First-principles data

With GGA-PBEsol, we obtain for CdS5SeZn5 (P2) a volume of 20.6 Å³ per atom.